First-principles data

According to rev-vdW-DF2, the band of the Zr-O stretch of OH bonded to Zr (one mode per cell) at the reacting site after the step Zr-O-H* + Hf(NMe2)4 → Zr-O-Hf(NMe2)3* + HNMe2 (earlier: ZrCl4 binds at O-H and loses Cl as HCl, then H2O replaces the grafted group's Cl with OH, releasing HCl (three times)) on Q³ α-cristobalite SiO2(101) surface (4.9 SiOH nm⁻²) (cell covering 1.6 square nanometres) (remark: the product may have lower forms) has a mean bond length ⟨r⟩ of the stretching bonds of 2.009 Å. According to rev-vdW-DF2, the band of the symmetric N-H stretch of NH2 bonded to Hf (the higher in wavenumber of 2 such; one mode per cell) at the reacting site after the step N-H* + N-Hf(NH2)3* → (N)2Hf(NH2)2* + NH3 (earlier: HfCl4 binds at N-H and loses Cl as HCl, then NH3 replaces the grafted group's Cl with NH2, releasing HCl (three times)) on (0001) surface of β-Si3N4 bearing 6.0 NH2 and 6.0 NH per square nanometer (cell covering 1.5 square nanometres) (remark: the product may have lower forms) has a mean bond length ⟨r⟩ of the stretching bonds of 1.021 Å. According to r2SCAN+rVV10, the band of the Si-Cl stretch of Cl bonded to Si (one mode per cell) at the reacting site after the step GeCl4(g) → GeCl3* + Cl* (at two bonded surface atoms (bare Si and bare Si)) on otherwise H-saturated Si(110) surface (cell covering 1.3 square nanometres) (remark: the product may have lower forms) has a mean bond length ⟨r⟩ of the stretching bonds of 2.079 Å and a k_∥ (Cartesian, interatomic, along the bond) of 13.2 eV/Å².